[DFT-PBE] rhombohedral BiGaZn6 [#166]: V/N = 19 Å³ per atom
[DFT-PBEsol] TaAsSi [P3212]: volumetric mass density = 10.26 g cm⁻³, mean nearest-neighbour distance = 2.637 angstrom, unit-cell parameter a = 4.863 angstrom, cell parameter along the c axis = 6.733 angstrom, average distance from the As site to its 10 nearest neighbors = 2.744 angstrom